According to HSE06, Rb₃TcCl₇ in Cm has a computed least direct gap of 3.20 eV.
According to HSE06, Sr3TeO4Br2 in Amm2 has a computed least direct gap of 5.00 eV, a computed band gap with spin-orbit coupling of 4.57 eV and a computed least direct gap with spin-orbit coupling of 4.99 eV.
According to HSE06, SrCaSi in Pnma has a computed least direct gap of 0.86 eV and a computed band gap with spin-orbit coupling of 0.85 eV.
At the HSE06 level, RbK2H3 in Immm shows a computed least direct gap of 4.23 eV and a computed band gap with spin-orbit coupling of 4.23 eV.
At the r2SCAN+rVV10 level, CeS₃ in Cmcm shows a computed least direct gap of 0.70 eV.
At the HSE06 level, weberite-type Sm₃TaO₇ in Cmcm (remark: 4f levels left out) shows a computed least direct gap of 5.37 eV, a computed band gap with spin-orbit coupling of 4.96 eV and a computed least direct gap with spin-orbit coupling of 5.21 eV.
At the HSE06 level, Fr₄VS₄ in P4₂/nmc shows a computed least direct gap of 2.01 eV.
At the HSE06 level, C10H10BrClN2OS in P-1 shows a computed least direct gap of 3.36 eV and a computed band gap with spin-orbit coupling of 3.30 eV.